Calculated properties

Phosphorus at the nitrogen position paired with a nitrogen interstitial (P_N–Nᵢ) in wurtzite GaN (P6₃mc, No. 186) (charge 0, spin 1/2, about Cs symmetry, nucleus: Ga with 3 N at 1.92 to 1.93 Å and 1 P at 2.17 Å, 2.17 Å from the atom with the most spin) was studied in r²SCAN on HSE06 geometries (remark: the isotropic part lacks core polarization; in a test radical the isotropic part was over 25% off the all-electron value), where its A_iso(⁶⁹Ga) equals -59.5 MHz and its ⁶⁹Ga anisotropic hyperfine parameter b (A∥ = a + 2b) equals -4.38 MHz.